DFT results

## bismuth uranate (Bi2UO6) in P2_1/c, no. 14, (111) surface plane
r²SCAN results
surface energy: 0.69 J/m2

## GaMn22B6 in F-43m, no. 216, (111) surface plane
r²SCAN results
surface energy: 1.87 J/m2

## Ti2VGa in F-43m, (331) surface
r²SCAN results
surface energy: 1.86 J/m2

## Ni2BeSi in P21, (10-2) surface, no spin
r²SCAN results
surface energy: 2.14 J/m2

## Fe4Ru3Pd in P-6m2, (20-21) surface
r²SCAN results
surface energy: 2.34 J/m2

## perovskite lanthanum tantalum oxynitride in Imma, no. 74, (101) surface plane
r2SCAN+rVV10 results
surface energy: 1.74 J/m2

## Ga8IrCo4 in P4/mmm, no. 123, (111) surface plane
r²SCAN results
surface energy: 1.45 J/m2

## TaN in P-62m, (10-11) surface
r²SCAN results
surface energy: 2.58 J/m2